cubic Ta3Al2C (P4_132), Si substituting for C, 1-in-4 replacement | r2SCAN | calculated electronic gap between occupied and empty levels 0.000 eV
Sn2GeSi2 (P-1), As substituting for Ge, 1 in 6 | r2SCAN | calculated electronic gap between occupied and empty levels 0.000 eV
VCoSi (R-3m), neutral V interstitial, 24-atom cell | r²SCAN+rVV10 | calculated electronic gap between occupied and empty levels 0.000 eV
trigonal TlHgInCl6 (P312), neutral In self-interstitial, calculated in a cell of 27 atoms | DD-RSH-CAM | calculated electronic gap between occupied and empty levels 1.879 eV | total magnetic moment per cell 1 Bohr magnetons | maximum site-projected spin moment 0.405 Bohr magnetons
rhombohedral NaSc2BiO6 (R3), neutral Na-on-Bi antisite, calculated in a cell of 40 atoms | HSE06 | calculated electronic gap between occupied and empty levels 0.000 eV | total magnetic moment per cell 4 Bohr magnetons | maximum site-projected spin moment 0.854 Bohr magnetons
Sr2SnO4 (Cmce), Ir substituting for Sn, 1 in 4 | r²SCAN+rVV10 | calculated electronic gap between occupied and empty levels 0.333 eV
orthorhombic Pb4S3Te (Cmmm), P substituting for S (site 2 of 2), 1-in-12 replacement | PBEsol | calculated electronic gap between occupied and empty levels 0.000 eV
rhombohedral In8P3As4Sb (R3m), neutral P vacancy (site 1 of 3), calculated in a cell of 48 atoms | HISS | calculated electronic gap between occupied and empty levels 0.000 eV
tetragonal InGaAs2 (P-4m2) | MS0 | calculated electronic gap between occupied and empty levels 0.169 eV
Hg3Zn5S4Te4 (Pm), neutral Hg interstitial, 32-atom cell | HSE06 | calculated electronic gap between occupied and empty levels 0.000 eV
BaSi2 (P4332), Cd substituting for Si, 12.5% Cd | vdW-DF2 | calculated electronic gap between occupied and empty levels 0.000 eV
monoclinic BaSb2P (C2/m) | r2SCAN | calculated electronic gap between occupied and empty levels 0.139 eV
hexagonal WSTe (P-6m2), neutral S-on-W antisite (next to 6 S), calculated in a cell of 24 atoms | r²SCANh | calculated electronic gap between occupied and empty levels 0.136 eV
hexagonal WMoS4 (P-6m2), neutral S-on-W antisite, calculated in a cell of 24 atoms | HSE06+D3(BJ) | calculated electronic gap between occupied and empty levels 0.351 eV
In3GaP2Sb2 (P1), Sn substituting for Sb (site 2 of 2), 1 in 8 | PBEsol | calculated electronic gap between occupied and empty levels 0.000 eV
orthorhombic WMoS3Se (Imm2), Fe substituting for Mo (site 1 of 2), 1-in-4 replacement | HSE06+D3(BJ) | calculated electronic gap between occupied and empty levels 0.000 eV | total magnetic moment per cell 2 Bohr magnetons | maximum site-projected spin moment 3.053 Bohr magnetons
monoclinic SnPtS2Se2 (C2), In substituting for Sn, 1-in-4 replacement | HSE06 | calculated electronic gap between occupied and empty levels 0.000 eV
In5NP4 (Cm) | AM05 | calculated electronic gap between occupied and empty levels 0.000 eV
Ag3CuIn4Te8 (P-4) | PBEsol | calculated electronic gap between occupied and empty levels 0.052 eV
monoclinic Cd2Sn2As3Sb (C2), Se substituting for As (site 1 of 2), 1-in-12 replacement | r²SCAN+SOC | calculated electronic gap between occupied and empty levels 0.000 eV
orthorhombic Ba5Pd2Sn (Fmmm), neutral H interstitial defect, calculated in a cell of 32 atoms | HSE06 (remark: doubtful: the moment doesn't fit the electron count, so bands are partly filled on this k-mesh) | calculated electronic gap between occupied and empty levels 0.000 eV | total magnetic moment per cell 2.301 Bohr magnetons | maximum site-projected spin moment 0.053 Bohr magnetons
clausthalite (lead selenide) | PBEsol | calculated electronic gap between occupied and empty levels 0.168 eV
triclinic In7HgP4As4 (P1), small pair separation | r²SCAN-L | calculated electronic gap between occupied and empty levels 0.000 eV
InGaPAs (P2), Pb substituting for In (site 1 of 2), 1 in 6 | AM05 | calculated electronic gap between occupied and empty levels 0.000 eV